First-principles data

Compound	Symmetry	System	Method	Remark	Result
caesium peroxide(110) surface	No. 64	d_slab = 15.9 Å	HSE06	-	electron affinity 0.64 eV
GaInSeTe	No. 186	lead on the indium site, substituted fraction x = 1/8	rVV10	doubtful: the moment doesn't fit the electron count, so bands are partly filled on this k-mesh	net spin moment of the cell 0.558 μB; largest spin moment on one atom 0.078 μB
TlPdLa	No. 157	mercury on the thallium site, substituted fraction x = 1/9	r2SCAN	-	lattice constant a 7.961 Å; lattice constant c 4.028 Å; mean distance from the doped site to its 12 nearest neighbours 3.287 Å; change in volume per atom -0.360 %
trirutile-type magnesium ditantalate	-	rhenium on the tantalum site, substituted fraction x = 1/8	r2SCAN	-	net spin moment of the cell 2 μB
PbScIO6	No. 149	neutral copper interstitial, 27-atom supercell	SOGGA	-	net spin moment of the cell 1 μB; largest spin moment on one atom 0.387 μB
Co2IrSc4	No. 166	neutral cobalt-on-iridium antisite defect, 28-atom cell, chemical potentials of the pure elements	HSE06	doubtful: it includes the strain energy of another functional's geometry	formation energy 2.27 eV
SnBa2Te3(11-20) surface	No. 164	d_slab = 7.1 Å	HISS+SOC	-	calculated smallest direct gap 0.956 eV
Mg3Y4Ru2	P2/m	(110) surface, 13.6 Å film	HSE06	-	density of states within about 0.2 eV of the Fermi level 0.559 states/eV per atom
hexagonal SnPt	-	tungsten on the platinum site, substituted fraction x = 1/16	r2SCAN+SOC	-	density of states within about 0.4 eV of the Fermi level 0.399 states/eV per atom
scheelite-type RbO4I(001) surface	-	d_slab = 12.9 Å	MVS	-	calculated smallest direct gap 3.952 eV
Ba2Pb3SrB2N6	No. 107	-	PET-MAD-S 1.6 (machine-learned potential)	-	volume 18.8 Å³/atom
LiBaGaP2	C2/m	(100) surface, 5.4 Å film	HSE12	-	electron affinity 2.35 eV
Cu2InAlTe4	I-42m	(100) surface, 12.2 Å film	r2SCAN	-	calculated band gap 0.71 eV
Ni7HfAs2	No. 139	-	r2SCAN	-	lattice constant a 3.698 Å; lattice constant c 19.02 Å; density 9.436 g/cm³; mean distance to the nearest neighbour 2.401 Å; shortest distance between two atoms 2.346 Å
Ga2CuSc(010) surface	No. 63	d_slab = 9.6 Å	HSE06	-	calculated band gap 0.00 eV
dicopper oxide(100) surface	No. 63	d_slab = 11.0 Å	HSE06	-	surface energy 0.38 J/m2
Zn4CdMg3O8	No. 5	nickel on the zinc site (site 1 of 3), substituted fraction x = 1/8	DSH	-	calculated widest gap near the Fermi level 4.435 eV; calculated gap between filled and empty levels 4.435 eV; net spin moment of the cell 2 μB; largest spin moment on one atom 1.832 μB
PdPtFeV(100) surface	No. 119	d_slab = 7.5 Å	r2SCAN+rVV10	doubtful: it includes the strain energy of another functional's geometry	surface energy 2.78 J/m2
CaSnF6	Fm-3m	-	WC	-	calculated band gap 5.52 eV
PrSF	P4/nmm	-	PBEsol+U	-	largest spin moment on one atom 1.916 μB
Si8Ge5Sn3	No. 156	neutral germanium vacancy (site 5 of 5), 64-atom cell, chemical potentials of the pure elements	vdW-DF-C09	doubtful: it includes the strain energy of another functional's geometry	formation energy 1.80 eV
Ir5Mo(110) surface	No. 12	d_slab = 10.4 Å	rev-vdW-DF2	-	work function 5.57 eV
In4Pd(101) surface	No. 125	d_slab = 4.3 Å	LDA	-	density of states within about 0.2 eV of the Fermi level 0.444 states/eV per atom
Al4CoRh2Ir(10-10) surface	No. 166	d_slab = 4.8 Å	r2SCAN	-	density of states within about 0.2 eV of the Fermi level 0.465 states/eV per atom; spin polarisation near the Fermi level -20.16 %; largest spin moment on one atom 1.761 μB